Boltzmann equation in r2SCAN, with Zn's mass set to 24.3 run on ZnMg₂O₃ in P-3m1, temperature: 300, grain: 20, mass of: Zn, mass: 24.3 finished: mean lattice thermal conductivity at 300 K by the Boltzmann equation in r2SCAN, with one element's mass changed = 23.85 W/(m K), lattice thermal conductivity in its best direction at 300 K by the Boltzmann equation in r2SCAN, with one element's mass changed = 25.45 W/(m K), lattice thermal conductivity in its worst direction at 300 K by the Boltzmann equation in r2SCAN, with one element's mass changed = 20.66 W/(m K), ratio of the best direction's lattice thermal conductivity to the worst's at 300 K by the Boltzmann equation in r2SCAN, with one element's mass changed = 1.23, mean lattice thermal conductivity with one isotope of each element at 300 K by the Boltzmann equation in r2SCAN, with one element's mass changed = 25.21 W/(m K), mean width of the phonons, as a share of their frequency, at 300 K by the Boltzmann equation in r2SCAN, with one element's mass changed = 1.33 %
Boltzmann equation in r2SCAN, with Sr's mass set to 137.3 run on SrMo₂O₁₂P₂ in P2₁/c, temperature: 300, mass of: Sr, mass: 137.3 finished: mean lattice thermal conductivity at 300 K by the Boltzmann equation in r2SCAN, with one element's mass changed = 1.75 W/(m K), lattice thermal conductivity in its best direction at 300 K by the Boltzmann equation in r2SCAN, with one element's mass changed = 2.65 W/(m K), lattice thermal conductivity in its worst direction at 300 K by the Boltzmann equation in r2SCAN, with one element's mass changed = 1.27 W/(m K), ratio of the best direction's lattice thermal conductivity to the worst's at 300 K by the Boltzmann equation in r2SCAN, with one element's mass changed = 2.09, mean lattice thermal conductivity with one isotope of each element at 300 K by the Boltzmann equation in r2SCAN, with one element's mass changed = 1.76 W/(m K), mean width of the phonons, as a share of their frequency, at 300 K by the Boltzmann equation in r2SCAN, with one element's mass changed = 2.31 %
Boltzmann equation in r2SCAN, with Br's mass set to 126.9 run on RhTb₇Br₁₂ in R-3, temperature: 300, mass of: Br, mass: 126.9 finished: mean lattice thermal conductivity at 300 K by the Boltzmann equation in r2SCAN, with one element's mass changed = 0.50 W/(m K), lattice thermal conductivity in its best direction at 300 K by the Boltzmann equation in r2SCAN, with one element's mass changed = 0.53 W/(m K), lattice thermal conductivity in its worst direction at 300 K by the Boltzmann equation in r2SCAN, with one element's mass changed = 0.48 W/(m K), ratio of the best direction's lattice thermal conductivity to the worst's at 300 K by the Boltzmann equation in r2SCAN, with one element's mass changed = 1.12, mean lattice thermal conductivity with one isotope of each element at 300 K by the Boltzmann equation in r2SCAN, with one element's mass changed = 0.50 W/(m K), mean width of the phonons, as a share of their frequency, at 300 K by the Boltzmann equation in r2SCAN, with one element's mass changed = 3.20 %
Boltzmann equation in r2SCAN+rVV10, with Hg's mass set to 65.4 run on ZnHgMg₂Se₄ in I-42m, temperature: 300, mass of: Hg, mass: 65.4 finished: mean lattice thermal conductivity at 300 K by the Boltzmann equation in r2SCAN, with one element's mass changed = 3.78 W/(m K), lattice thermal conductivity in its best direction at 300 K by the Boltzmann equation in r2SCAN, with one element's mass changed = 3.97 W/(m K), lattice thermal conductivity in its worst direction at 300 K by the Boltzmann equation in r2SCAN, with one element's mass changed = 3.39 W/(m K), ratio of the best direction's lattice thermal conductivity to the worst's at 300 K by the Boltzmann equation in r2SCAN, with one element's mass changed = 1.17, mean lattice thermal conductivity with one isotope of each element at 300 K by the Boltzmann equation in r2SCAN, with one element's mass changed = 3.86 W/(m K), mean width of the phonons, as a share of their frequency, at 300 K by the Boltzmann equation in r2SCAN, with one element's mass changed = 1.58 %
Boltzmann equation in r2SCAN+rVV10, with Mg's mass set to 112.4 run on CdMg₂Te₃ in Imm2, temperature: 300, mass of: Mg, mass: 112.4 finished: mean lattice thermal conductivity at 300 K by the Boltzmann equation in r2SCAN, with one element's mass changed = 6.28 W/(m K), lattice thermal conductivity in its best direction at 300 K by the Boltzmann equation in r2SCAN, with one element's mass changed = 6.62 W/(m K), lattice thermal conductivity in its worst direction at 300 K by the Boltzmann equation in r2SCAN, with one element's mass changed = 6.07 W/(m K), ratio of the best direction's lattice thermal conductivity to the worst's at 300 K by the Boltzmann equation in r2SCAN, with one element's mass changed = 1.09, mean lattice thermal conductivity with one isotope of each element at 300 K by the Boltzmann equation in r2SCAN, with one element's mass changed = 6.44 W/(m K), mean width of the phonons, as a share of their frequency, at 300 K by the Boltzmann equation in r2SCAN, with one element's mass changed = 1.69 %
Boltzmann equation in r2SCAN, with Ta's mass set to 49 run on monoclinic TaInO₄, temperature: 300, grain: 20, mass of: Ta, mass: 49.0 finished: mean lattice thermal conductivity at 300 K by the Boltzmann equation in r2SCAN, with one element's mass changed = 11.53 W/(m K), lattice thermal conductivity in its best direction at 300 K by the Boltzmann equation in r2SCAN, with one element's mass changed = 14.40 W/(m K), lattice thermal conductivity in its worst direction at 300 K by the Boltzmann equation in r2SCAN, with one element's mass changed = 8.61 W/(m K), ratio of the best direction's lattice thermal conductivity to the worst's at 300 K by the Boltzmann equation in r2SCAN, with one element's mass changed = 1.67, mean lattice thermal conductivity with one isotope of each element at 300 K by the Boltzmann equation in r2SCAN, with one element's mass changed = 11.54 W/(m K), mean width of the phonons, as a share of their frequency, at 300 K by the Boltzmann equation in r2SCAN, with one element's mass changed = 1.42 %
Boltzmann equation in r2SCAN, with Hg's mass set to 112.4 run on Zn₂HgMgO₄ in I-42m, temperature: 300, mass of: Hg, mass: 112.4 finished: mean lattice thermal conductivity at 300 K by the Boltzmann equation in r2SCAN, with one element's mass changed = 4.66 W/(m K), lattice thermal conductivity in its best direction at 300 K by the Boltzmann equation in r2SCAN, with one element's mass changed = 5.37 W/(m K), lattice thermal conductivity in its worst direction at 300 K by the Boltzmann equation in r2SCAN, with one element's mass changed = 3.24 W/(m K), ratio of the best direction's lattice thermal conductivity to the worst's at 300 K by the Boltzmann equation in r2SCAN, with one element's mass changed = 1.66, mean lattice thermal conductivity with one isotope of each element at 300 K by the Boltzmann equation in r2SCAN, with one element's mass changed = 4.77 W/(m K), mean width of the phonons, as a share of their frequency, at 300 K by the Boltzmann equation in r2SCAN, with one element's mass changed = 2.30 %
Boltzmann equation in r2SCAN, with Sc's mass set to 175 run on thortveitite-type Sc₂Si₂O₇, temperature: 300, mass of: Sc, mass: 175.0 finished: mean lattice thermal conductivity at 300 K by the Boltzmann equation in r2SCAN, with one element's mass changed = 8.21 W/(m K), lattice thermal conductivity in its best direction at 300 K by the Boltzmann equation in r2SCAN, with one element's mass changed = 9.17 W/(m K), lattice thermal conductivity in its worst direction at 300 K by the Boltzmann equation in r2SCAN, with one element's mass changed = 7.07 W/(m K), ratio of the best direction's lattice thermal conductivity to the worst's at 300 K by the Boltzmann equation in r2SCAN, with one element's mass changed = 1.30, mean lattice thermal conductivity with one isotope of each element at 300 K by the Boltzmann equation in r2SCAN, with one element's mass changed = 8.23 W/(m K), mean width of the phonons, as a share of their frequency, at 300 K by the Boltzmann equation in r2SCAN, with one element's mass changed = 1.72 %
Boltzmann equation in r2SCAN+rVV10, with Hg's mass set to 112.4 run on Hg₂MgS₃ in Imm2, temperature: 300, mass of: Hg, mass: 112.4 finished: mean lattice thermal conductivity at 300 K by the Boltzmann equation in r2SCAN, with one element's mass changed = 0.99 W/(m K), lattice thermal conductivity in its best direction at 300 K by the Boltzmann equation in r2SCAN, with one element's mass changed = 1.49 W/(m K), lattice thermal conductivity in its worst direction at 300 K by the Boltzmann equation in r2SCAN, with one element's mass changed = 0.63 W/(m K), ratio of the best direction's lattice thermal conductivity to the worst's at 300 K by the Boltzmann equation in r2SCAN, with one element's mass changed = 2.38, mean lattice thermal conductivity with one isotope of each element at 300 K by the Boltzmann equation in r2SCAN, with one element's mass changed = 0.99 W/(m K), mean width of the phonons, as a share of their frequency, at 300 K by the Boltzmann equation in r2SCAN, with one element's mass changed = 6.94 %
Boltzmann equation in r2SCAN, with In's mass set to 65.4 run on stannite InZn₂CuSe₄, temperature: 300, grain: 20, mass of: In, mass: 65.4 finished: mean lattice thermal conductivity at 300 K by the Boltzmann equation in r2SCAN, with one element's mass changed = 8.38 W/(m K), lattice thermal conductivity in its best direction at 300 K by the Boltzmann equation in r2SCAN, with one element's mass changed = 8.46 W/(m K), lattice thermal conductivity in its worst direction at 300 K by the Boltzmann equation in r2SCAN, with one element's mass changed = 8.34 W/(m K), ratio of the best direction's lattice thermal conductivity to the worst's at 300 K by the Boltzmann equation in r2SCAN, with one element's mass changed = 1.01, mean lattice thermal conductivity with one isotope of each element at 300 K by the Boltzmann equation in r2SCAN, with one element's mass changed = 8.52 W/(m K), mean width of the phonons, as a share of their frequency, at 300 K by the Boltzmann equation in r2SCAN, with one element's mass changed = 1.59 %
Boltzmann equation in r2SCAN, with Mg's mass set to 65.4 run on Zn₂MgS₃ in Cc, temperature: 300, mass of: Mg, mass: 65.4 finished: mean lattice thermal conductivity at 300 K by the Boltzmann equation in r2SCAN, with one element's mass changed = 23.38 W/(m K), lattice thermal conductivity in its best direction at 300 K by the Boltzmann equation in r2SCAN, with one element's mass changed = 24.63 W/(m K), lattice thermal conductivity in its worst direction at 300 K by the Boltzmann equation in r2SCAN, with one element's mass changed = 22.73 W/(m K), ratio of the best direction's lattice thermal conductivity to the worst's at 300 K by the Boltzmann equation in r2SCAN, with one element's mass changed = 1.08, mean lattice thermal conductivity with one isotope of each element at 300 K by the Boltzmann equation in r2SCAN, with one element's mass changed = 25.12 W/(m K), mean width of the phonons, as a share of their frequency, at 300 K by the Boltzmann equation in r2SCAN, with one element's mass changed = 1.74 %
Boltzmann equation in r2SCAN, with Ge's mass set to 28.1 run on Cu₂GeTe₂Se in Cmc2₁, temperature: 300, mass of: Ge, mass: 28.1 (remark: without scattering by electrons) finished: mean lattice thermal conductivity at 300 K by the Boltzmann equation in r2SCAN, with one element's mass changed = 4.79 W/(m K), lattice thermal conductivity in its best direction at 300 K by the Boltzmann equation in r2SCAN, with one element's mass changed = 5.35 W/(m K), lattice thermal conductivity in its worst direction at 300 K by the Boltzmann equation in r2SCAN, with one element's mass changed = 4.44 W/(m K), ratio of the best direction's lattice thermal conductivity to the worst's at 300 K by the Boltzmann equation in r2SCAN, with one element's mass changed = 1.20, mean lattice thermal conductivity with one isotope of each element at 300 K by the Boltzmann equation in r2SCAN, with one element's mass changed = 4.87 W/(m K), lattice thermal conductivity along a at 300 K by the Boltzmann equation in r2SCAN, with one element's mass changed = 5.35 W/(m K)
Boltzmann equation in r2SCAN, with Mg's mass set to 112.4 run on clinoenstatite-type MgGeO₃, temperature: 300, mass of: Mg, mass: 112.4 finished: mean lattice thermal conductivity at 300 K by the Boltzmann equation in r2SCAN, with one element's mass changed = 9.21 W/(m K), lattice thermal conductivity in its best direction at 300 K by the Boltzmann equation in r2SCAN, with one element's mass changed = 11.43 W/(m K), lattice thermal conductivity in its worst direction at 300 K by the Boltzmann equation in r2SCAN, with one element's mass changed = 7.42 W/(m K), ratio of the best direction's lattice thermal conductivity to the worst's at 300 K by the Boltzmann equation in r2SCAN, with one element's mass changed = 1.54, mean lattice thermal conductivity with one isotope of each element at 300 K by the Boltzmann equation in r2SCAN, with one element's mass changed = 9.44 W/(m K), mean width of the phonons, as a share of their frequency, at 300 K by the Boltzmann equation in r2SCAN, with one element's mass changed = 1.40 %
Boltzmann equation in r2SCAN, with Cu's mass set to 24.3 run on AlMg₂CuS₄ in I-42m, temperature: 300, mass of: Cu, mass: 24.3 finished: mean lattice thermal conductivity at 300 K by the Boltzmann equation in r2SCAN, with one element's mass changed = 10.57 W/(m K), lattice thermal conductivity in its best direction at 300 K by the Boltzmann equation in r2SCAN, with one element's mass changed = 10.58 W/(m K), lattice thermal conductivity in its worst direction at 300 K by the Boltzmann equation in r2SCAN, with one element's mass changed = 10.57 W/(m K), ratio of the best direction's lattice thermal conductivity to the worst's at 300 K by the Boltzmann equation in r2SCAN, with one element's mass changed = 1.00, mean lattice thermal conductivity with one isotope of each element at 300 K by the Boltzmann equation in r2SCAN, with one element's mass changed = 10.67 W/(m K), mean width of the phonons, as a share of their frequency, at 300 K by the Boltzmann equation in r2SCAN, with one element's mass changed = 1.84 %
Boltzmann equation in r2SCAN, with Cu's mass set to 107.9 run on chalcopyrite CuGaS2 in I-42d, temperature: 300, mass of: Cu, mass: 107.9 finished: mean lattice thermal conductivity at 300 K by the Boltzmann equation in r2SCAN, with one element's mass changed = 6.83 W/(m K), lattice thermal conductivity in its best direction at 300 K by the Boltzmann equation in r2SCAN, with one element's mass changed = 7.31 W/(m K), lattice thermal conductivity in its worst direction at 300 K by the Boltzmann equation in r2SCAN, with one element's mass changed = 6.60 W/(m K), ratio of the best direction's lattice thermal conductivity to the worst's at 300 K by the Boltzmann equation in r2SCAN, with one element's mass changed = 1.11, mean lattice thermal conductivity with one isotope of each element at 300 K by the Boltzmann equation in r2SCAN, with one element's mass changed = 6.89 W/(m K), mean width of the phonons, as a share of their frequency, at 300 K by the Boltzmann equation in r2SCAN, with one element's mass changed = 1.72 %